Computed values

Calculations on CaAuN (P42/mmc) with DFT (PBEsol) yield a C44 of 28.14 GPa, a Voigt-Reuss-Hill Poisson ratio ν_VRH of 0.306, a polycrystalline longitudinal sound velocity of 4.391 km s⁻¹, a transverse acoustic velocity vT in polycrystalline form of 2.320 km s⁻¹ and an elastic-constant Debye temperature TD of 299.8 K.